DFT results

Compound	System	Theory	Remark	Result
adsorbate-free Si(100) with buckled Si-Si dimers in a p(2×2) arrangement	surface Si atom (bonded to 3 Si, and to O of the adsorbate; 0.5 Å below the adsorbate-free surface's top heavy atom) beside intact adsorbed H2O2, adsorbed at an areal density of 0.85/nm²	HSE06 ΔSCF on r2SCAN+rVV10 geometries	at best metastable, as a reacted form is lower	core-level Si 2p3/2 binding energy (from the vacuum level of the adsorbate-free surface, calibrated to one measured line) 105.28 eV; core-level Si 2p3/2 binding-energy shift (relative to the substrate's own line) 0.99 eV
clean β-Si3N4(0001) surface	Si atom (in C4H11NSi; bonded to 2 C and N, and to N of the surface) of reacted SiMe3(NMe2) (split into C4H11NSi (on N and Si), H (on N) and CH3 (on Si)), adsorbed at an areal density of 0.67/nm²	PBEsol ΔSCF on r2SCAN+rVV10 geometries	its lab check passed, but had no case like this; the surface is metastable, as it has a lower form; other products may be lower	core-level Si 2p3/2 binding energy (from the vacuum level of the adsorbate-free surface, calibrated to one measured line) 107.71 eV; core-level Si 2p3/2 binding-energy shift (relative to the substrate's own line) 0.98 eV
clean (010) face of orthorhombic NiSi (Pnma, shortest axis b)	surface Si atom (bonded to 4 Ni and Si, and to O of the adsorbate; 0.2 Å above the adsorbate-free surface's top heavy atom; one of 3 alike) beside intact adsorbed RuO4, adsorbed at an areal density of 0.89/nm²	RPBE ΔSCF on r2SCAN+rVV10 geometries	its lab check passed, but had no case like this; the thin slab distorts; the surface is metastable, as it has a lower form; partly dissociated, with a bond stretched by over 18%; at best metastable, as a reacted form is lower	core-level Si 2p3/2 binding energy (from the Fermi level, calibrated to one measured line) 99.68 eV; core-level Si 2p3/2 binding-energy shift (relative to the substrate's own line) 0.00 eV
clean RuAl(110) slab	Si atom (bonded to 3 H and N) of intact adsorbed SiH3(NMe2), adsorbed at an areal density of 1.00/nm²	PBEsol ΔSCF on r2SCAN+rVV10 geometries	its lab check passed, but had no case like this; at best metastable, as a reacted form is lower	core-level Si 2p3/2 binding energy (from the Fermi level, calibrated to one measured line) 101.11 eV
bare CoSi2(111), ending in a Si-Co-Si trilayer	surface Si atom (bonded to 3 Co and 3 Si, and to Cl of the adsorbate; level with the adsorbate-free surface's top heavy atom) beside reacted SiH3Cl (split into SiH3 (on Co and Si) and Cl (on Co and Si)), coverage 0.91 per nm²	RPBE ΔSCF on r2SCAN+rVV10 geometries	its lab check passed, but had no case like this; other products may be lower	core-level Si 2p3/2 binding energy (from the Fermi level, calibrated to one measured line) 99.70 eV; core-level Si 2p3/2 binding-energy shift (relative to the substrate's own line) 0.20 eV
dried a-SiO2 slab with a free OH coverage of 1.4 nm⁻² and strained Si exposed at the surface	surface Si atom (bonded to 4 O, and to O of the adsorbate; 1.0 Å below the adsorbate-free surface's top heavy atom) beside intact adsorbed H2O, adsorbed at an areal density of 0.69/nm²	r2SCAN ΔSCF on r2SCAN+rVV10 geometries	its lab check passed, but had no case like this; one small patch, and a learned potential made the glass; the surface is metastable, as it has a lower form; at best metastable, as a reacted form is lower	core-level Si 2p3/2 binding energy (from the vacuum level of the adsorbate-free surface, calibrated to one measured line) 109.48 eV; core-level Si 2p3/2 binding-energy shift (relative to the substrate's own line) 0.66 eV; initial-state part of the Si 2p3/2 shift (relative to the substrate's own line) 0.68 eV; final-state (screening) part of the Si 2p3/2 shift (relative to the substrate's own line) -0.02 eV
bare (001) surface of C54-TiSi2	surface Si atom (bonded to Si and 3 Ti, and to 2 Si of the adsorbate; 0.1 Å above the adsorbate-free surface's top heavy atom) beside reacted Si2H6 (split into 2 × SiH3 (on Si and Ti)), adsorbed at an areal density of 0.64/nm²	r2SCAN ΔSCF on r2SCAN+rVV10 geometries	its lab check passed, but had no case like this; the thin slab distorts; the surface is metastable, as it has a lower form; other products may be lower	core-level Si 2p3/2 binding energy (from the Fermi level, calibrated to one measured line) 99.51 eV; core-level Si 2p3/2 binding-energy shift (relative to the substrate's own line) 0.54 eV; initial-state part of the Si 2p3/2 shift (relative to the substrate's own line) 0.46 eV; final-state (screening) part of the Si 2p3/2 shift (relative to the substrate's own line) 0.08 eV
pristine (-111) facet of m-HfO2	Si atom (in C3H9Si; bonded to 3 C, and to O of the surface) of the adsorbed product of the step SiMe3Cl → SiMe3* + Cl*, adsorbed at an areal density of 0.76/nm²	r2SCAN ΔSCF on r2SCAN+rVV10 geometries	its lab check passed, but had no case like this; the product may have lower forms	core-level Si 2p3/2 binding energy (from the vacuum level of the adsorbate-free surface, calibrated to one measured line) 105.79 eV
bare Rh(111) slab	Si atom (in Cl2Si; bonded to 2 Cl, and to 3 Rh of the surface) of reacted SiH2Cl2 (split into Cl2Si (on Rh) and 2 × H (on Rh)), adsorbed at an areal density of 1.01/nm²	RPBE ΔSCF on r2SCAN+rVV10 geometries	its lab check passed, but had no case like this; other products may be lower	core-level Si 2p3/2 binding energy (from the Fermi level, calibrated to one measured line) 100.41 eV
O-covered Ir(111) (0.25 ML, fcc sites, 2×2)	Si atom (bonded to O and 3 Ir of the surface) of reacted SiH3 (split into Si (on Ir and O), OH (with O from the slab, with no bond to the surface) and 2 × H (on Ir)), adsorbed at an areal density of 0.98/nm²	r2SCAN ΔSCF on r2SCAN+rVV10 geometries	its lab check passed, but had no case like this; other products may be lower	core-level Si 2p3/2 binding energy (from the Fermi level, calibrated to one measured line) 100.43 eV
clean GaN(10-10) slab	Si atom (in C2H6ClSi; bonded to 2 C and Cl, and to N of the surface) of reacted SiMe3Cl (split into C2H6ClSi (on Ga and N) and CH3 (on Ga)), adsorbed at an areal density of 1.01/nm²	HSE06 ΔSCF on r2SCAN+rVV10 geometries	its lab check passed, but had no case like this; other products may be lower	core-level Si 2p3/2 binding energy (from the vacuum level of the adsorbate-free surface, calibrated to one measured line) 106.77 eV
clean NiAl(110) slab	Si atom (bonded to H and Cl, and to 2 Ni of the surface) of intact adsorbed SiH3Cl, adsorbed at an areal density of 1.08/nm²	RPBE ΔSCF on r2SCAN+rVV10 geometries	its lab check passed, but had no case like this; partly dissociated, with a bond stretched by over 18%; at best metastable, as a reacted form is lower	core-level Si 2p3/2 binding energy (from the Fermi level, calibrated to one measured line) 100.76 eV